Calculated properties

Crystal  Case  Functional  Result
post-reactive complex for BH(CH₃)₂ + AlH₃ → BH₂CH₃ + AlH₂(CH₃) (ligand exchange, gas phase)  singlet  ωB97X-D3(BJ)  scissile B–C bond distance 3.54 Å; bond order (Mayer) of the B–C bond broken on going from reactants to products 0.00; scissile Al–H bond distance 2.91 Å; bond order (Mayer) of the Al–H bond broken on going from reactants to products 0.00; B–H distance (bond formed in the reaction) 1.20 Å; Mayer bond order of the new B–H bond made by the reaction 0.99
gas-phase ligand-exchange reaction B(CH₃)₃ + SiCl(CH₃)₃ → BCl(CH₃)₂ + Si(CH₃)₄  -  ωB97X-D3(BJ)  length of the reacting B–C bond in the first reactant 1.58 Å; B-C Mayer BO (reacting bond, reactant 1) 1.19; Hirshfeld charge q_B in reactant 1 0.20 e; second reactant's reacting Si–Cl bond length 2.08 Å; Mayer's bond order for the reacting silicon-chlorine bond in the second-listed reactant 1.09; charge on the silicon centre in the second reactant by Hirshfeld partitioning 0.39 e